First-principles data

crystal, symmetry, method, energy spacing of the two uppermost valence bands [eV]
LiWSbO6, Pbcn, DFT-r2SCAN, 0.00
monoclinic Rb4GeSiS6, Cm, r²SCAN+rVV10, 0.00
rhombohedral lithium strontium arsenide (Li4SrAs2), R-3m, DFT-r2SCAN, 0.00
Sr3TiNb4O15, Pc, DFT-r2SCAN, 0.00
orthorhombic BaSO4, Cmcm, DFT-r2SCAN, 0.00
orthorhombic ZnSbF7, Imma, DFT-r2SCAN, 0.55
rhombohedral Cs3K2AuBi2 intermetallic, R-3m, r²SCAN+rVV10, 0.00
NaPbInCl6, P-31c, r²SCAN+rVV10, 0.28
betaII-VLi3O4, -, DFT-r2SCAN, 0.00
cubic LiHfCoSn intermetallic, F-43m, DFT-r2SCAN, 0.00
triclinic C4H6ClLiO6, P-1, r²SCAN+rVV10, 0.00
monoclinic C12H16Cs2N12O16Zn, C2/m, r²SCAN+rVV10, 0.00